Computed values

MgGeO₃, slab model of the (110) surface, thickness ≈ 8 Å
functional: PBEsol+D3
computed band gap: 1.92 eV